First-principles data

[TASK] an O vacancy with added H and F near the interface of amorphous HfO2 on amorphous In3GaZn2O8, 0.5 Å into the amorphous In3GaZn2O8 from interface 1 (remark: one site in one model; the glass itself may hold the carrier; the same calculation in HSE06 missed its lab check): Fermi level above the amorphous In3GaZn2O8 VBM at which charge states +2 and 0 have equal formation energy = 1.54 eV